clean (0001)-oriented α-Al<sub>2</sub>O<sub>3</sub> surface, surface Al atom (bonded to 6 O; 0.7 Å below the adsorbate-free surface's top heavy atom) beside the adsorbed product of the step Hf(NEtMe)4 → Hf(NEtMe)3* + NEtMe*, at a coverage of 0.73/nm² | HSE06 ΔSCF on r2SCAN+rVV10 geometries (remark: its lab check passed, but had no case like this; the product may have lower forms) | core-level Al 2p3/2 binding-energy shift (relative to the substrate's own line) -0.09 eV